Simulation summary

A Hf atom (bonded to 6 O at 2.06 to 2.25 Å and 1 H at 2.15 Å; bonded to the added H; 2.7 Å into the monoclinic HfO2(010) from the electrode's outer plane) at interstitial H (1.3 Å outside the electrode's outer plane) in a stack of sandwich of m-phase HfO2(010) between tungsten (110) slabs (oxygen content raised by 5.6 atoms per nm²) was studied in r2SCAN ΔSCF (remark: atoms' shifts narrowly missed their lab check; one small model of the interface; a final state screened by an electron from the metal, up to 1 eV under the poorly screened one; the oxide's binding energies are probably too high), where its ΔEB(Hf 4f) relative to HfF4 vapor (solid referred to the Fermi level, vapor to the vacuum level) equals -8.92 eV.
A Hf atom (bonded to 6 O at 2.05 to 2.37 Å and 1 N at 2.09 Å; bonded to the added N; 2.8 Å into the orthorhombic Hf0.5Zr0.5O2 from the electrode's outer plane that the polarization points towards) at interstitial N (1.5 Å outside the electrode's outer plane that the polarization points towards) in a stack of TiN(111)–orthorhombic Hf0.5Zr0.5O2–TiN(111) sandwich structure with its oxygen content raised by 5.6 atoms/nm² was studied in PBEsol ΔSCF on r2SCAN geometries (remark: atoms' shifts narrowly missed their lab check; one small model of the interface; the oxide has a head-to-head domain wall; includes a wider rearrangement of the stack; a final state screened by an electron from the metal, up to 1 eV under the poorly screened one; the oxide's binding energies are probably too high), where its ΔEB(Hf 4f) relative to HfF4 vapor (solid referred to the Fermi level, vapor to the vacuum level) equals -8.59 eV.
A Hf atom (bonded to 7 O at 2.05 to 2.40 Å and 1 F at 2.69 Å; bonded to the added F; 3.2 Å into the monoclinic HfO2(010) from the electrode's outer plane) at interstitial F (0.6 Å outside the electrode's outer plane) in a stack of monoclinic HfO2(010) between TiN(001) electrodes with 7.5 more O per nm² was studied in PBEsol ΔSCF on r2SCAN geometries (remark: atoms' shifts narrowly missed their lab check; one small model of the interface; includes a wider rearrangement of the stack; atoms move off their sites; the oxide's binding energies are probably too high), where its ΔEB(Hf 4f) relative to HfF4 vapor (solid referred to the Fermi level, vapor to the vacuum level) equals -8.89 eV.
Within LAK ΔSCF on r2SCAN geometries, a Hf atom (bonded to 1 H at 2.04 Å and 6 O at 2.06 to 2.26 Å; bonded to the added H; 2.9 Å into the orthorhombic Hf0.5Zr0.5O2 from the electrode's outer plane that the polarization points towards) at interstitial H (1.4 Å outside the electrode's outer plane that the polarization points towards) in a stack of W(001)/orthorhombic Hf0.5Zr0.5O2/W(001) stack (remark: atoms' shifts narrowly missed their lab check; one small model of the interface; a final state screened by an electron from the metal, up to 1 eV under the poorly screened one; the oxide's binding energies are probably too high) is found to have a ΔEB(Hf 4f) relative to HfF4 vapor (solid referred to the Fermi level, vapor to the vacuum level) of -8.65 eV.